First-principles data

SiH2CH3* → CH3* + SiH2* on Si-terminated NiSi2(111); r2SCAN+rVV10//rev-vdW-DF2 (remark: the same calculation in rev-vdW-DF2 missed its lab check); forward activation barrier from the adsorbed reactant: 1.38 eV
rutile phase of TiO2, (101) film strained 50% of the way to the lattice of RuO2, space group P21/c, the ideal rutile cell's axes; GGA-PBEsol (remark: the same calculation in PBEsol on the r2SCAN+rVV10 structure missed its lab check); optical dielectric constant ε_opt (E ∥ a): 7.46; ε∞ (E ∥ b): 7.35; high-frequency dielectric constant along c: 8.81
clean RuAl(110), intact adsorbed (benzene)(1,3-cyclohexadiene)ruthenium, adsorbate coverage of 1.00 per nm²; r2SCAN on r2SCAN+rVV10 geometries (remark: partly dissociated, with a bond stretched by over 18%; at best metastable, as a reacted form is lower); work function Φ of the adsorbate/substrate system: 3.30 eV
gas-phase dissociation AlMe(iPr) → AlMe + iPr; r2SCAN-D4//ωB97X-D3(BJ) (remark: not checked against measurements); ΔE_diss(0 K): 1.49 eV
H_i in the interfacial region of Si3N4 on Si(001), depth 7.2 Å in Si (interface 1), bonded to 2 Si in charge state +1 and to 1 Si in charge state -1; HISS (remark: one site in one model; a metastable level in HSE06; the same calculation in HSE06 missed its lab check); (+1/0) charge transition level above the Si VBM: 1.19 eV; (0/-1) charge transition level above the Si VBM: 0.97 eV
amorphous indium gallium zinc oxide with an atomic ratio of In:Ga:Zn = 5:1:6, O atom (neighbours Zn at 2.00 Å (which has 5 O), Zn at 2.00 Å (4 O), Zn at 2.07 Å (4 O), In at 2.12 Å (3 O); 4.07 Å from the defect) at an O vacancy holding one H (charge 0; as H on metal; the missing O was bonded to 2 In and 2 Zn; nearest metals Zn at 1.9 Å, Zn at 2.1 Å, In at 2.1 Å, In at 2.3 Å and In at 3.7 Å); HSE06 on r2SCAN geometries (remark: not checked against measurements; a learned potential made the glass; this form is never the stable one in HSE06); Fermi contact coupling A_iso of ¹⁷O: -17.8 MHz; principal value of A(¹⁷O) with the smallest magnitude: -4.6 MHz; principal ¹⁷O hyperfine coupling constant of intermediate magnitude: -4.6 MHz; largest-magnitude principal value of the ¹⁷O hyperfine tensor: -44.3 MHz
β-Si3N4(0001) with 6.0 NH2 and 6.0 NH per nm², Mg atom (bonded to 7 C, and to N of the surface) of intact adsorbed MgCp2, coverage 0.67 per nm²; r2SCAN on r2SCAN+rVV10 geometries (remark: partly dissociated, with a bond stretched by over 18%); ground-state Bader charge of Mg: 1.65 e; q_Bader(Mg) with the core hole (hole charge included): 2.00 e; Bader electron gain ΔN of the adsorbate in response to core ionization (overestimates the transferred charge): 0.16
o-ZrO2 (Pca2₁, polar) with 4.69% of O sites vacant and uncompensated, fully relaxed Zr32O61 supercell; GGA-PBEsol (remark: not checked against measurements); BH: 192 GPa; Hill-averaged shear modulus: 99 GPa